CoAl$_2$Si$_2$ (cobalt aluminum silicide) [C2/m, no. 12] / MACE-MPA-0 (machine-learned potential) / atomic volume: 14.0 Å³/atom
Y5O7 [C2/m], +3% uniaxial strain along [010] / HISS / atomic volume: 13.7 Å³/atom
InGa$_6$Sb$_5$As$_2$ [R3m, no. 160] / MACE-MPA-0 (machine-learned potential) / atomic volume: 28.9 Å³/atom
Pb$_6$CdS$_7$ (lead cadmium sulfide) [I4/mmm, no. 139], (001) plane strained biaxially by +1% / r²SCAN / atomic volume: 26.5 Å³/atom